When Rh3Cu [Pmmm] is calculated with AM05, the volume is 13.0 A^3/atom.
When trigonal TiTl$_2$F$_6$ [P$\bar{3}$m1] is calculated with LDA+U, the volume is 14.7 A^3/atom.